DFT results

## HfZrO4 (Pc), substitutional sulfur impurity at the oxygen site, polar orthorhombic phase, Hf and Zr in alternate (001) planes, charge -1, spin 1/2, on the O site with 1 Hf and 2 Zr at a mean 2.11 Å, about C1 symmetry, nucleus: Hf with 7 O at 2.03 to 2.27 Å, 3.42 Å from the atom with the most spin
HSE06 results
remark: hardly checked against measurements for such a metal; the isotropic part lacks core polarization
¹⁷⁷Hf principal hyperfine coupling constant (smallest in magnitude): 6.96 MHz
intermediate-magnitude principal value of the ¹⁷⁷Hf hyperfine tensor: 7.81 MHz
principal component of A(¹⁷⁷Hf) with the largest absolute value: 8.40 MHz

## bare Cu(111), band of the symmetric Cu-O stretch of O bonded to three Cu and Ru (2 modes per cell) at the reacting site after the step RuO4 → RuO3* + O*, 0.9 nm² cell
rev-vdW-DF2 results
remark: not checked against measurements; the product may have lower forms
IR intensity per cell with the field normal to the surface: 2.1 km/mol

## P-substituted Si dangling-bond center (two C and one N back-bond neighbors) near the interface of nitrided SiO2 with the (11-20) face of 4H-SiC, d = 0.7 Å into 4H-SiC from interface 1
HSE06 results
remark: one site in one model; shallow levels aren't counted
trap charge state in equilibrium with E_F at E_v of 4H-SiC: 1 e
most stable charge state when E_F lies at the CBM of 4H-SiC: 0.00 e

## gaseous Se(NEt2)(OH), name: (diethylamido)(hydroxo)selenium
ωB97M-V//ωB97X-D3(BJ) results
weight of Se-centered 4p orbitals in the vertical-ionization hole orbital: 79 %
weight of O-centered 2p orbitals in the vertical-ionization hole orbital: 7 %
weight of N-centered 2p orbitals in the vertical-ionization hole orbital: 7 %
RMS radius of the orbital vacated by vertical ionization: 1.6 Å

## surface reaction SiI3N(CH3)2(a) → N(CH3)2(a) + SiI3(a) on (Sc,Si)-terminated ScSi(010) in the c < a < b axis convention
RPBE//rev-vdW-DF2 results
remark: it probably has a faster way to split; only an estimate, as no saddle converged; a reactant or product has no intact minimum
transition-state energy referenced to the vapour-phase reactant: -0.08 eV

## hydroxylated monoclinic HfO2(-111) with terminal and bridging OH densities of 2.3 and 2.3 nm⁻² respectively, band of the antisymmetric Hf-O stretch of O bonded to four Hf (mixed with the Hf-O stretch of OH bonded to two Hf; one mode per cell) at the reacting site after the step O-HfCl3* + H2O → O-HfCl2(OH)* + HCl (earlier: HfCl4 binds at O-H and loses Cl as HCl), in-plane cell area of 1.3 nm²
r2SCAN+rVV10 results
remark: the product may have lower forms; less sure, as it couples to atoms that were held
contribution of the assigned motion to the band: 38 %

## gas-phase protolysis NbCp(CO)4 + CH3OH → Nb(CH3O)(CO)4 + CpH
transition-state theory with Eckart tunneling on PBE0-D3(BJ)//ωB97X-D3(BJ) results
remark: the same calculation in ωB97M-V missed its lab check on rates
log10 k at 100 °C (high-pressure limit, k in cm³ molecule⁻¹ s⁻¹): -30.7
log10 k at 200 °C (high-pressure limit, k in cm³ molecule⁻¹ s⁻¹): -27.3
log10 k at 300 °C (high-pressure limit, k in cm³ molecule⁻¹ s⁻¹): -25.0
log10 k at 400 °C (high-pressure limit, k in cm³ molecule⁻¹ s⁻¹): -23.4

## the gas-phase oxidative addition Rh(acac)(CO) + H2S → RhH(acac)(SH)(CO), acac: acetylacetonate
transition-state theory with Eckart tunneling on PBE0-D3(BJ)//ωB97X-D3(BJ) results
remark: the same calculation in ωB97M-V missed its lab check on rates; in ωB97M-V at 300 °C it's limited by collisions, so only an upper bound; overstated, as the saddle lies below the reactants; may be far slower at low pressure
log10 k at 100 °C (high-pressure limit, k in cm³ molecule⁻¹ s⁻¹): -9.4
log10 k at 200 °C (high-pressure limit, k in cm³ molecule⁻¹ s⁻¹): -9.3
log10 k at 300 °C (high-pressure limit, k in cm³ molecule⁻¹ s⁻¹): -9.3
log10 k at 400 °C (high-pressure limit, k in cm³ molecule⁻¹ s⁻¹): -9.3

## GeS2 with an amorphous structure, reaction S-S + H2 → S-H + H-S of one molecule with one S-S bond, at one 2.06 Å bond picked for a low transition state, for a low product and as typical, with the attacked S bonded to 1 S and 1 Ge, and the leaving S to 1 S and 1 Ge at an angle of 101° to the bond
transition-state theory on r2SCAN+rVV10 results
remark: not checked against measurements; a learned potential made the glass; other bonds change too; no tunnelling or back reaction
log10(A/s⁻¹) at 900 °C (ZPE term included in A): 10.4

## cubic CaF2, complex of a substitutional yttrium impurity at the calcium site and hydrogen in an interstitial position, energetically preferred configuration in each charge state
DD-r2SCAN results
remark: not checked against measurements
V_rel (q = 0): 2.8 Å3
lowest (most negative or least positive) strain derivative of the formation energy among defect orientations, (001) biaxial tension, q = 0: -38 meV/%
maximum dE_f/dε over defect orientations for biaxial tensile strain in the (001) plane, charge state 0: -17 meV/%
strain sensitivity of the defect formation energy under [110] uniaxial tensile stress, signed minimum over orientations (q = 0): -11 meV/%
rate of change of the formation energy with uniaxial-stress tensile strain along [110], q = 0, highest value over orientations: -5 meV/%

## elementary step C2H4* + * → CH2CH* + H* on NiAl(100) with Al termination
r2SCAN+rVV10//rev-vdW-DF2 results
remark: not checked against measurements
Δ_rE for separately adsorbed species: 0.05 eV

## Al(CH3)3(ads) → Al(CH3)2(ads) + CH3(ads) on F-covered Ru(0001), initial F coverage 11.8 atoms nm⁻², in-plane cell area 1.02 nm²
harmonic transition-state theory on rev-vdW-DF2 results
remark: this method missed its lab check on clean surfaces' barriers; any barrier to entering the layer is left out; no saddle, as the path falls straight to the products; may be too fast, as any rise to the separated fragments isn't counted
base-10 logarithm of the reaction probability per incident gas molecule at 300 °C, if not blocked by the layer: 0.0

## bare m-ZrO2(-111) surface, surface Zr atom (bonded to 6 O, and to N of the adsorbate; 0.8 Å below the adsorbate-free surface's top heavy atom; one of 2 alike) beside intact adsorbed Zr(NMe2)4, surface coverage 0.75 nm⁻²
PBEsol ΔSCF on r2SCAN+rVV10 geometries results
remark: its lab check passed, but had no case like this; at best metastable, as a reacted form is lower; less sure for a transition metal in a compound
Zr 3d5/2 BE shift from the substrate signal: -0.28 eV

## CoCl on Al/Co-terminated CoAl(110) with 14.3 preadsorbed Al atoms/nm², in-plane cell area 0.91 nm²
r2SCAN+rVV10//rev-vdW-DF2 results
remark: the same calculation in rev-vdW-DF2 missed its lab check on clean surfaces; the surface itself rearranges; an adsorbed state may be short-lived; the slab's lower magnetic state isn't used
formation energy referenced to solid Co and gas-phase HCl and H2: -0.72 eV

## monoclinic Ga2O3, complex of a substitutional calcium impurity at the gallium site and an oxygen monovacancy, O site: 3-fold Ga coordination, mean distance 1.91 Å, Ga site: 6-fold O coordination, mean distance 2.00 Å, net moment 1 μB (q = 0) and 0 μB (q = -1), metastable geometry for q = -1
r2SCAN + one-dimensional multiphonon theory with HSE06 coupling results
remark: one charge is never the lowest (negative U); the host also self-traps holes; other routes probably dominate; such values missed their lab check badly, and real capture can be far faster
direct multiphonon hole capture cross-section at 300 K, charge state -1: 1.5e-16 cm²

## gallium zinc oxide (amorphous, 1 Ga per 2 Zn), O atom (of a hydroxyl; neighbours Zn at 2.01 Å (which has 4 O), Zn at 2.04 Å (4 O), Zn at 2.05 Å (4 O); H at 0.969 Å; 0.97 Å from the defect) at interstitial H (charge +1; as a hydroxyl; nearest metals Zn at 2.4 Å, Zn at 2.5 Å, Zn at 2.6 Å, Zn at 3.2 Å and Zn at 3.2 Å)
HSE06 ΔSCF on r2SCAN geometries results
remark: a learned potential made the glass; without the cell's charged background, about 0.2 eV higher per unit of positive charge
O 1s chemical shift in binding energy, referenced to the average of all O sites in the defect-free film: 1.80 eV

## Ti2N (P42/mnm), vanadium diffusion via vacancies, substitutional on the Ti site, paired with V_Ti
optB86b-vdW on r2SCAN geometries results
remark: the same calculation in r2SCAN missed its lab check
activation energy of diffusion at a fixed vacancy concentration: 2.64 eV

## bare (111) slab of bixbyite-phase In2O3, C atom (bonded to H, 2 C and Hf; one of 5 alike) of intact adsorbed HfCp(NMe2)3, surface coverage 0.56 nm⁻²
r2SCAN ΔSCF on r2SCAN+rVV10 geometries results
remark: its lab check passed, but had no case like this; at best metastable, as a reacted form is lower
C 1s binding energy (referenced to the vacuum level of the adsorbate-free surface, calibrated to one measured line): 289.98 eV

## wurtzite GaN (P63mc), Fe on Ga's site next to O on N's site, charge 0, spin 2, about Cs symmetry, nucleus: Ga with 4 N at 1.91 to 1.97 Å, 3.18 Å from the atom with the most spin, mean of 2 alike
HSE06 results
⁶⁹Ga nuclear quadrupole coupling eQV_zz/h: -11.0 MHz
η_EFG: 0.24
site spin magnetisation (Voronoi-cell integration): 0.004 electrons
atomic s spin population ρ_s (PAW sphere): 0.001 electrons
spin-up minus spin-down p occupation in the atom's PAW sphere: 0.002 electrons
d contribution to the site's PAW-sphere spin magnetisation: 0.001 electrons

## Cd (P63/mmc), cleavage on the (10-10) plane, cut between atomic planes 1.71 Å apart
r²SCAN results
remark: not checked against measurements; may depend on the slab's thickness
relaxed W_sep (1×1 cell, total for the two surfaces): 1.205 J/m²

## TiAl3 (I4/mmm), D0₂₂ phase
r²SCAN results
net Bader atomic charge of Al, site with 8 Al plus 4 Ti nearest neighbors: -0.30 e

## OsSi (Pm-3m), freestanding nanowire (growth direction [100], diameter 1.15 nm), wire stoichiometry Os12Si12, 24 atoms in the 1D unit cell
RPBE on rescaled r2SCAN geometries results
remark: this method missed its lab check on elements' work functions; run without spin, though it may be magnetic
Φ: 4.70 eV

## β-Si3N4 (P63/m), iridium in an interstitial position, charge 0, spin 1/2, about C1 symmetry, nucleus: Si with 4 N at 1.72 to 1.74 Å, 3.54 Å from the atom with the most spin
PBEsol on HSE06 geometries results
site spin magnetisation (Voronoi-cell integration): 0.011 electrons

## orthorhombic Hf0.5Zr0.5O2(100) on amorphous SiO2, Zr atom (bonded to 1 H at 2.03 Å and 6 O at 2.07 to 2.50 Å; bonded to the added H; 1.4 Å into the orthorhombic Hf0.5Zr0.5O2 from the interface) at an O vacancy with added 2 H (charge +2; 0.7 Å into the amorphous SiO2 from the interface) in a stack
HSE06 results
remark: one small model of the interface; the alloy is an ordered stand-in; includes a wider rearrangement of the stack
IAO atomic charge of zirconium in the electronic ground state: 1.60 e